compound & system & functional & remark & core-level Cu 2p3/2 binding energy (from the Fermi level, calibrated to one measured line) [eV] & core-level Cu 2p3/2 binding-energy shift (relative to the substrate's own line) [eV] \\
\hline
bare Cu(111) surface & surface Cu atom (bonded to 9 Cu, and to Cl and Ta of the adsorbate; 0.1 Å above the adsorbate-free surface's top heavy atom) beside intact adsorbed TaCl5, coverage 1.14 per nm² & PBEsol ΔSCF on r2SCAN+rVV10 geometries & its lab check passed, but had no case like this & 932.79 & -0.02 \\